Calculated properties

When AgI2Br4 (P1) is calculated with r2SCAN+rVV10, the absorption cross section per unit volume of a small sphere in water from 400 to 700 nm is 8.5 μm²/μm³ and the absorption cross section per unit volume of a small sphere in water from 700 to 1350 nm is 13 μm²/μm³.
When intermetallic Ta$_2$VRu (P4/mmm, #123) is calculated with r2SCAN, the absorption cross section per unit volume of a small sphere in water from 400 to 700 nm is 11 μm²/μm³ and the absorption cross section per unit volume of a small sphere in water from 700 to 1350 nm is 4.2 μm²/μm³.
When Y6Zn2Ga (Immm) is calculated with r2SCAN, the absorption cross section per unit volume of a small sphere in water from 400 to 700 nm is 23 μm²/μm³ and the absorption cross section per unit volume of a small sphere in water from 700 to 1350 nm is 5.4 μm²/μm³.
We ran r2SCAN on intermetallic VWCr (Cmcm, #63) and found that its absorption cross section per unit volume of a small sphere in water from 400 to 700 nm is 9.6 μm²/μm³ and its absorption cross section per unit volume of a small sphere in water from 700 to 1350 nm is 4.0 μm²/μm³.
We ran r2SCAN on intermetallic RhGa (P2$_1$3, #198) and found that its absorption cross section per unit volume of a small sphere in water from 400 to 700 nm is 17 μm²/μm³ and its absorption cross section per unit volume of a small sphere in water from 700 to 1350 nm is 4.2 μm²/μm³.
We ran r2SCAN on intermetallic Y$_3$NiIn$_3$Ga$_2$ (P$\bar{6}$2m, #189) and found that its absorption cross section per unit volume of a small sphere in water from 400 to 700 nm is 12 μm²/μm³ and its absorption cross section per unit volume of a small sphere in water from 700 to 1350 nm is 4.1 μm²/μm³.
We ran r2SCAN on Fe3Co (Cmcm) and found that its absorption cross section per unit volume of a small sphere in water from 400 to 700 nm is 14 μm²/μm³ and its absorption cross section per unit volume of a small sphere in water from 700 to 1350 nm is 5.7 μm²/μm³.
When intermetallic LaAu$_7$Ga$_5$ (Imm2, #44) is calculated with r2SCAN, the absorption cross section per unit volume of a small sphere in water from 400 to 700 nm is 16 μm²/μm³ and the absorption cross section per unit volume of a small sphere in water from 700 to 1350 nm is 2.5 μm²/μm³.
We ran r2SCAN on BaPt3GaSi (Cmcm) and found that its absorption cross section per unit volume of a small sphere in water from 400 to 700 nm is 19 μm²/μm³ and its absorption cross section per unit volume of a small sphere in water from 700 to 1350 nm is 7.6 μm²/μm³.
We ran r2SCAN on LaPt$_2$As$_2$ (lanthanum platinum arsenide) (P4/nmm, #129) and found that its absorption cross section per unit volume of a small sphere in water from 400 to 700 nm is 16 μm²/μm³ and its absorption cross section per unit volume of a small sphere in water from 700 to 1350 nm is 7.4 μm²/μm³.
We ran r2SCAN on GdPd2Ge2 (I4/mmm) and found that its absorption cross section per unit volume of a small sphere in water from 400 to 700 nm is 24 μm²/μm³ and its absorption cross section per unit volume of a small sphere in water from 700 to 1350 nm is 6.7 μm²/μm³.
We ran r2SCAN on LaRhZn3 (P21/m) and found that its absorption cross section per unit volume of a small sphere in water from 400 to 700 nm is 15 μm²/μm³ and its absorption cross section per unit volume of a small sphere in water from 700 to 1350 nm is 5.1 μm²/μm³.
When Ca2NbPt3Si4 (P-4m2) is calculated with r2SCAN, the absorption cross section per unit volume of a small sphere in water from 400 to 700 nm is 20 μm²/μm³ and the absorption cross section per unit volume of a small sphere in water from 700 to 1350 nm is 5.3 μm²/μm³.
When intermetallic Ca$_2$CuZn$_4$Ga$_3$ (P$\bar{4}$m2, #115) is calculated with r2SCAN, the absorption cross section per unit volume of a small sphere in water from 400 to 700 nm is 21 μm²/μm³ and the absorption cross section per unit volume of a small sphere in water from 700 to 1350 nm is 5.0 μm²/μm³.
We ran r2SCAN on Ir$_2$CaGeSi (I4mm, #107) and found that its absorption cross section per unit volume of a small sphere in water from 400 to 700 nm is 18 μm²/μm³ and its absorption cross section per unit volume of a small sphere in water from 700 to 1350 nm is 6.6 μm²/μm³.
We ran r2SCAN on Ca3ZnGa3 (C2/m) and found that its absorption cross section per unit volume of a small sphere in water from 400 to 700 nm is 22 μm²/μm³ and its absorption cross section per unit volume of a small sphere in water from 700 to 1350 nm is 6.3 μm²/μm³.